Task: estimate the LDA result for AlGaN₂ (No. 156) (-1% uniaxial strain parallel to [11̄00]).
Answer: electron effective mass 0.25 m_e

Task: estimate the PBE result for Nb₅Ni₄Si₄ (No. 87).
Answer: a-axis length 10.15 Å and c lattice constant 3.566 Å

Task: estimate the PBE result for a two-dimensional (2D) nanosheet of Hf₂ZrS₆ (-2% equibiaxial in-plane strain).
Answer: EA 5.29 eV

Task: estimate the MACE-MPA-0 (machine-learned potential) result for Ir8Ge3Si (Pmm2).
Answer: atomic volume 14.4 A^3/atom

Q: What does PBE give for a two-dimensional (2D) nanosheet of GeS (remark: doubtful)?
A: The hole eff. mass (directional harmonic avg.) is 0.374 m_e.

Q: What does PBEsol give for Co₄NiGe₁₀ (No. 139)?
A: The density of electronic states g(E) within roughly 0.4 eV on either side of the Fermi level is 0.396 states/eV per atom.

Task: estimate the HSE06@PBE result for a two-dimensional (2D) nanosheet of ZrSSe (+2% equibiaxial in-plane strain).
Answer: calculated minimum direct band gap 2.382 eV

Task: estimate the MACE-MPA-0+D3(BJ) (machine-learned potential) result for InAl₂Sb₃ (No. 156).
Answer: lowest Γ-point phonon frequency excluding acoustic modes (imaginary reported as negative) 36.34 cm⁻¹

Task: estimate the PBE+D3(BJ) result for W₄S₃Se₅ (No. 8) ((100) in-plane biaxial strain of +0.75%).
Answer: calculated bandgap energy 0.81 eV

Q: What does r2SCAN give for Ti₂Ag (No. 139) (lattice parameters set to Zr₂Ag values) (remark: without LO-TO splitting)?
A: The maximum zone-center phonon frequency (no LO-TO splitting) is 225 cm⁻¹.

Q: What does PBEsol give for NaSrHg₂ (No. 225)?
A: The density of electronic states g(E) within roughly 0.2 eV on either side of the Fermi level is 0.846 states/eV per atom and the average Fermi velocity is 5.560 10⁵ m/s.

Task: estimate the optB88-vdW result for AlInP₂ (No. 164).
Answer: density of electronic states g(E) within roughly 0.2 eV on either side of the Fermi level 0.403 states/eV per atom

Q: What does GLLB-SC give for TaNbSb₂O₁₀ (No. 6) ((100) in-plane biaxial strain of +1.5%)?
A: The electron effective mass is 0.56 m_e.

Q: What does PBEsol give for Hg₂STe (No. 156) ((0001) in-plane biaxial strain of +1%)?
A: The strain energy is 1.384 meV atom⁻¹ and the average in-plane normal stress (+ tensile, − compressive) is 0.750 GPa.

Task: estimate the SevenNet-l3i5 (machine-learned potential) result for In₄AlGaN₆ (No. 8).
Answer: ΔHf -0.25 eV/atom

Task: estimate the PBEsol result for Si₅GeP₈ (No. 6).
Answer: density of electronic states g(E) within roughly 0.4 eV on either side of the Fermi level 0.140 states/eV per atom